compound, space group, functional, formation energy [eV/atom]
PaOBrF2, No. 12, r2SCAN+rVV10, -3.38